Computed values

At the vdW-DF-cx level, orthorhombic ScCoNi₂B₂ in Cccm, #66 (remark: doubtful: the cell and its end members may not have kept one structure) shows an energy of mixing from ScCo3B2 and ScNi3B2 in the P6/mmm structure of -18.47 meV/atom.